First-principles data

1. PbI2 [P3m1], sheet, 3 layers: MGGAC ionization energy 6.72 eV
2. NiRuSrO6 [P312, No. 149], (11-20) surface plane, d_slab = 10.0 Å: HSE06 magnetic moment 0.22 μB per atom
3. Al2GaIn3P6 [Pm, No. 6], neutral point defect Vac_P (site 6 of 6), supercell of 24 atoms: PBEsol (remark: doubtful: two programs disagree under PBEsol) net spin moment of the cell 0.395 μB
4. Zr2NbCN2 [I4/mmm], (110) surface, 9.0 Å film: r²SCAN mean distance to the nearest neighbour 2.172 Å, distance between the film's outermost nuclei 6.926 Å, shortest distance between two atoms 2.039 Å
5. Na4TlI5 [Immm], (010) surface, 9.9 Å film: PBEsol+D3 (remark: doubtful: it includes the strain energy of another functional's geometry) surface energy 0.22 J/m²
6. Nb4SrLi3O12 [Im-3, No. 204], point defect P_O, sublattice concentration 1/24: vdW-DF-cx (remark: doubtful: it includes the strain energy of another functional's geometry) substitution energy 6.75 eV
7. CoHf6Se2 [P31m, No. 157], point defect Te_Se, sublattice concentration 1/6: rev-vdW-DF2 (remark: doubtful: it includes the strain energy of another functional's geometry) substitution energy 0.87 eV
8. Y2CuGa [Fm-3m], (110) surface, 7.4 Å film: HSE06 (remark: doubtful: it includes the strain energy of another functional's geometry) surface energy 1.17 J/m²
9. La2OS2 [Ibam, No. 72], point defect As_O, sublattice concentration 1/6: PBEsol (remark: doubtful) calculated widest gap near the Fermi level 0.520 eV
10. Ga2Ru2YC [P4/mmm, No. 123], point defect Fe_Ru, sublattice concentration 1/8: r²SCAN substitution energy 0.87 eV
11. Zr3S4Te2 [P3m1, No. 156], neutral point defect Vac_Zr (site 2 of 3), supercell of 36 atoms: rVV10 (remark: doubtful: the cell, or its vacuum, may be too small for this result) density of states within about 0.4 eV of the Fermi level 0.264 states/eV per atom
12. GaTi [P-1, No. 2], neutral point defect H_i, 32-atom host supercell, Ti-rich regime: PBEsol (remark: doubtful: it relaxed to a cell whose proportions differ from the given one's by over 8%) formation energy -0.68 eV